First-principles data

At the r²SCAN+rVV10 level, single Pd atom on suspended single-layer 1T-HfS₂ with one V_S in the top face (where it lands from below) (remark: this method missed its lab check) shows a height above the sheet's mid-plane of -1.55 Å. At the r²SCAN+rVV10 level, one Cu atom on free-standing monolayer 1T-TiS2 with one S vacancy in the upper face (where it lands from above) (remark: this method missed its lab check) shows a height above the sheet's mid-plane of 1.16 Å. According to r²SCAN+rVV10, one Mo atom on suspended single-layer 1H-WS₂ with one O substituting for S on the upper side (at the transition state for passing through) has a height above the sheet's mid-plane of 0.29 Å, a Bader charge of Mo of 1.07 e, a Hirshfeld moment of Mo of 0.22 μB, a net spin moment of 0 μB, a shortest Mo-O distance of 2.14 Å and a shortest Mo-S distance of 2.32 Å. According to r²SCAN+rVV10, one Sn atom on free-standing monolayer 1H-MoS2 with a vacancy of one Mo and three of its S neighbours (cut from the upper face) (at the transition state for passing through) has a height above the sheet's mid-plane of 1.29 Å, a Bader charge of Sn of 0.58 e, a Hirshfeld moment of Sn of 0.28 μB, a net spin moment of 2 μB, a shortest Sn-S distance of 2.61 Å and a shortest Sn-Mo distance of 2.80 Å. At the r²SCAN+rVV10 level, single Mg atom on suspended single-layer 1T-HfS₂ with one V_S in the top face (where it lands from above) (remark: this method missed its lab check) shows a height above the sheet's mid-plane of 2.16 Å. At the r²SCAN+rVV10 level, one Ru atom on free-standing monolayer 1H-MoS2 with O in place of one S of the upper face (where it lands from below) (remark: this method missed its lab check) shows a height above the sheet's mid-plane of -2.71 Å. At the r²SCAN+rVV10 level, one K atom on suspended single-layer 1H-MoS₂ with one O substituting for S on the upper side (where it lands from below) (remark: this method missed its lab check) shows a height above the sheet's mid-plane of -4.05 Å. At the r²SCAN+rVV10 level, single Ru atom on freestanding 1H-MoTe₂ monolayer with one Te vacancy in the top Te layer (where it lands from below) (remark: this method missed its lab check) shows a height above the sheet's mid-plane of -2.81 Å. According to r²SCAN+rVV10, one Ti atom on suspended single-layer 1H-WSe₂ with one O substituting for Se on the upper side (where it lands from below) (remark: this method missed its lab check) has a height above the sheet's mid-plane of -3.28 Å. According to r²SCAN+rVV10, one Ir atom on free-standing monolayer 1H-MoS2 with one S vacancy in the upper face (where it lands from below) (remark: this method missed its lab check) has a height above the sheet's mid-plane of -2.64 Å. According to r²SCAN+rVV10, one silver atom on an unsupported GaS monolayer with one sulfur vacancy on the upper side (at the transition state for passing through) has a height above the sheet's mid-plane of -1.28 Å, a Bader charge of Ag of 0.16 e, a Hirshfeld moment of Ag of 0.05 μB, a net spin moment of 1 μB, a shortest Ag-S distance of 2.38 Å and a shortest Ag-Ga distance of 2.39 Å. At the r²SCAN+rVV10 level, one Ti atom on free-standing monolayer 1H-MoTe2 with O in place of one Te of the upper face (at the transition state for passing through) shows a height above the sheet's mid-plane of -2.31 Å, a Bader charge of Ti of 1.17 e, a Hirshfeld moment of Ti of 0.92 μB, a net spin moment of 2 μB, a shortest Ti-Mo distance of 2.50 Å and a shortest Ti-Te distance of 2.53 Å. According to r²SCAN+rVV10, one V atom on free-standing monolayer 1H-WS2 with one S vacancy in the upper face (where it lands from above) (remark: this method missed its lab check) has a height above the sheet's mid-plane of 1.92 Å. At the r²SCAN+rVV10 level, one bismuth atom on an unsupported InSe monolayer with one selenium vacancy on the upper side (where it lands from above) (remark: this method missed its lab check) shows a height above the sheet's mid-plane of 3.30 Å. According to r²SCAN+rVV10, single W atom on free-standing ML h-BN with an N-rich 5-7 tilt grain boundary (N-N bonds, misorientation 21.8°) (at the transition state for passing through) (remark: the highest hop lies on one face, not in the crossing) has a height above the sheet's mid-plane of 2.22 Å, a Bader charge of W of 0.47 e, a Hirshfeld moment of W of 3.94 μB, a net spin moment of 4 μB, a shortest W-N distance of 1.98 Å and a shortest W-B distance of 2.45 Å. At the r²SCAN+rVV10 level, single Cs atom on freestanding 1H-MoS₂ monolayer with one S vacancy in the top S layer (at the transition state for passing through) shows a height above the sheet's mid-plane of -0.81 Å, a Bader charge of Cs of 0.59 e, a Hirshfeld moment of Cs of 0.03 μB, a net spin moment of 1 μB, a shortest Cs-Mo distance of 2.63 Å and a shortest Cs-S distance of 2.65 Å.